First-principles data

When a Mg–Nb defect pair (Mg_Zr–Nb_Zr) in m-zirconium(IV) oxide (charge -2, spin 1/2, about C1 symmetry, nucleus: Nb with 7 O at 1.99 to 2.28 Å, part of the defect and with the most spin) is calculated with PBEsol on HSE06 geometries (remark: transition-metal guests' couplings missed their lab check; much of the isotropic part may be the PAW potential's error; the PAW potential put a test molecule's isotropic part far off; the orbital term is left out, and may be large), the isotropic ⁹³Nb hyperfine coupling a is -123 MHz.